the gas-phase dissociation PtBr2⁻ → PtBr⁻ + Br by ωB97M-V//ωB97X-D3(BJ) (remark: not checked against measurements) => dissociation energy at 0 K 4.39 eV
gas-phase fragmentation of the GaH(PH$_{3}$)⁻ anion to GaH⁻ and neutral PH$_{3}$ by ωB97M-V//ωB97X-D3(BJ) (remark: not checked against measurements) => dissociation energy at 0 K 0.21 eV
gas-phase dissociation SrCp2⁺ → SrCp + Cp⁺ by ωB97M-V//ωB97X-D3(BJ) (remark: not checked against measurements) => dissociation energy at 0 K 4.73 eV
loss of Cl⁺ from gas-phase GeCl$_{2}$⁺ leaving neutral GeCl by ωB97M-V//ωB97X-D3(BJ) (remark: not checked against measurements) => dissociation energy at 0 K 6.92 eV
unimolecular decomposition TaH$_{3}$⁻ → H + TaH$_{2}$⁻ in vacuum by ωB97M-V//ωB97X-D3(BJ) (remark: not checked against measurements; a ground state's spin is unsure) => dissociation energy at 0 K 3.14 eV
gas-phase dissociation ZnHMe⁺ → ZnH⁺ + CH3 by ωB97M-V//ωB97X-D3(BJ) (remark: not checked against measurements) => dissociation energy at 0 K 1.47 eV
gas-phase dissociation Co(MeCp)(CO)2⁺ → Co(MeCp)(CO) + CO⁺ by ωB97M-V//ωB97X-D3(BJ) (remark: not checked against measurements; the double hybrid and the other functionals disagree) => dissociation energy at 0 K 8.65 eV
the gas-phase dissociation Zr(NEt2)2⁺ (rearranged) → Zr(NEt2)⁺ (rearranged) + NEt2 by ωB97M-V//ωB97X-D3(BJ) (remark: not checked against measurements) => dissociation energy at 0 K 4.34 eV